When tris(cyclopentadienyl)lanthanum adsorbed on a full inhibitor layer of (dimethylamino)trimethylsilane (bound by SiMe3(NMe2) + H* → SiC3H9* + C2H7N; 2.8 per nm²), less one molecule per cell, on a-SiO2 with a surface OH coverage of 4.1 per nm² (A = 1.45 nm² per cell) is calculated with transition-state theory on ωB97M-V//r2SCAN+rVV10 (remark: not checked against measurements; one patch of a glass that a learned potential made; the slab has a lower form; with estimated vibrations), the Arrhenius activation energy of molecular desorption (250 °C) is 1.09 eV, the log10 of the rate constant of molecular desorption in s⁻¹ (150 °C) is 4.5, the log10 of the rate constant of molecular desorption in s⁻¹ (250 °C) is 7.0 and the log10 of the rate constant of molecular desorption in s⁻¹ (350 °C) is 8.7.

We ran r2SCAN+rVV10 on the reaction Hf(OtBu)4 → C16H35HfO4* + H* (by C-H scission, on the surface's metal atoms; Hf(OtBu)4 = tetrakis(tert-butoxo)hafnium) on Ru(0001) surface covered by a quarter monolayer of oxygen on hcp sites in a (2×2) pattern (A = 1.76 nm² per cell) (remark: not checked against measurements; other bonds change too) and found that its reaction energy (from the separated reactants to the adsorbed products, with the surface annealed) is -2.22 eV.

When (cyclopentadienyl)tris(dimethylamido)hafnium adsorbed on a full inhibitor layer of 1-octanethiol (bound by OctSH + OH* → C8H17S* + H2O; 4.2 per nm²), less one molecule per cell, on amorphous HfO2 with 6.7 OH per nm² (1.19 nm² cell, gas at 10 Pa) is calculated with transition-state theory on rev-vdW-DF2//r2SCAN+rVV10 (remark: not checked against measurements; one patch of a glass that a learned potential made; with estimated vibrations), the log10 of the equilibrium fractional coverage by the intact molecule, ignoring reactions (250 °C) is -8.7.

When bis(ethylcyclopentadienyl)ruthenium adsorbed on a full inhibitor layer of (dimethylamino)dimethyl(octyl)silane (bound by SiMe2(nOct)(NMe2) → SiC12H28N* + ½ H2; 1.3 per nm²), less one molecule per cell, on bare copper(111) (A = 1.48 nm² per cell) is calculated with transition-state theory on rev-vdW-DF2//r2SCAN+rVV10 (remark: not checked against measurements; with estimated vibrations), the Arrhenius activation energy of molecular desorption (250 °C) is 1.09 eV, the log10 of the rate constant of molecular desorption in s⁻¹ (150 °C) is 5.3, the log10 of the rate constant of molecular desorption in s⁻¹ (250 °C) is 7.8 and the log10 of the rate constant of molecular desorption in s⁻¹ (350 °C) is 9.4.

When the reaction Mo(CO)6 → Mo(CO)5* + CO* at a full inhibitor layer of hexanethiol (bound by HexSH → C6H13S* + ½ H2; 5.6 per nm²) on TiN(100) (clean surface) (A = 1.78 nm² per cell) is calculated with rev-vdW-DF2//r2SCAN+rVV10 (remark: not checked against measurements; from a constrained structure, not a true saddle; its electronic state is in doubt), the transition-state energy (relative to the separated reactants) is 8.57 eV, the activation barrier (from the adsorbed state) is 8.81 eV and the shift of the transition-state energy by the inhibitor (inhibited less uninhibited surface, each at its best site) is 9.14 eV.

When (tert-butylimido)tris(dimethylamido)tantalum adsorbed on a full inhibitor layer of aniline (bound by aniline → C6H6N* + ½ H2; 2.7 per nm²), less one molecule per cell, on bare W(110) (1.48 nm² cell, gas at 10 Pa) is calculated with transition-state theory on rev-vdW-DF2//r2SCAN+rVV10 (remark: not checked against measurements; its electronic state is in doubt; with estimated vibrations), the log10 of the equilibrium fractional coverage by the intact molecule, ignoring reactions (250 °C) is -7.0.

We ran rev-vdW-DF2//r2SCAN+rVV10 on H2 adsorbed on amorphous Si3N4 with 4.3 NH2 and 4.3 NH per nm², carrying the product of N-H* + Ru(EtCp)(NC4H4) → N-Ru(EtCp)* + pyrrole (A = 1.16 nm² per cell) (remark: not checked against measurements; one patch of a glass that a learned potential made; the precursor's own reaction is doubtful; the slab has a lower form) and found that its molecular adsorption energy (negative if bound) is -0.10 eV.

We ran transition-state theory on rev-vdW-DF2//r2SCAN+rVV10 on the reaction Mo(NtBu)2(NMe2)2 → Mo(NtBu)2(NMe2)* + NMe2* (Mo(NtBu)2(NMe2)2 = bis(tert-butylimido)bis(dimethylamido)molybdenum) on w-CoO(0001) with a bridging OH density of 5.7 × 10¹⁴ cm⁻² (Co native oxide model) (1.40 nm² periodic slab, gas held at 10 Pa) (remark: this method missed its lab check on sticking probabilities; a lower path may exist; this method nearly closes the oxide's gap; with estimated vibrations) and found that its log10 of the rate constant of the reaction from the adsorbed state in s⁻¹ (250 °C) is 6.0.

We ran r2SCAN+rVV10 on the reaction HfCp2Me2 → Hf(C5H5)2Me* + Me* (HfCp2Me2 = bis(cyclopentadienyl)dimethylhafnium) on bare molybdenum(110) (A = 1.12 nm² per cell) (remark: this method missed its lab check on barriers; a higher saddle may lie on the way; a lower path may exist; other bonds change too) and found that its transition-state energy (relative to the separated reactants) is -2.18 eV and its largest barrier from a minimum on the path itself is 0.17 eV.

When the reaction O-H* + SiH2Cl2 → O-SiH2Cl* + HCl on a-Al2O3 with a surface OH coverage of 7.2 per nm² (A = 1.11 nm² per cell) is calculated with rev-vdW-DF2//r2SCAN+rVV10 (remark: r2SCAN+rVV10 missed its lab check on barriers; a lower path may exist; an adduct forms first, over the path's highest saddle; one patch of a glass that a learned potential made; other bonds change too; the saddle covers only part of the step; the slab has a lower form), the transition-state energy (relative to the separated reactants, after an earlier step) is -0.73 eV.